Calculated properties

crystal, symmetry, functional, result
ScHfAu2Ga2, P-6m2, r2SCAN, nearest neighbours (Au–Ga) 2.56 Å; nearest neighbours (Sc–Ga) 2.88 Å; nearest neighbours (Hf–Au) 2.90 Å
MgHf, Pmmn, r2SCAN, nearest neighbours (Hf–Hf) 3.05 Å; nearest neighbours (Mg–Mg) 3.08 Å
LaMg11Ni, C2/m, r2SCAN, nearest neighbours (Mg–Ni) 2.76 Å; nearest neighbours (Mg–Mg) 2.83 Å; nearest neighbours (La–Mg) 3.54 Å
ScHfSn4, Amm2, r2SCAN, nearest neighbours (Sn–Sn) 2.94 Å; nearest neighbours (Sc–Sn) 3.01 Å; nearest neighbours (Hf–Sn) 3.02 Å